TiHf₂S₄Se₂ (P3m1)
functional: HSE06+D3(BJ)
mean electron effective mass: 0.67 m_e

Co₂RhTi₃ (P4/mmm)
functional: PET-OMat-S (machine-learned potential)
formation energy: -0.51 eV/atom

SnSi₅ (Cmc2₁)
functional: DFT (LDA)
lowest optical phonon at the zone centre (negative if imaginary): 23.47 cm⁻¹

BaSeBr (Immm)
functional: DFT (r2SCAN)
volume: 37.0 Å³/atom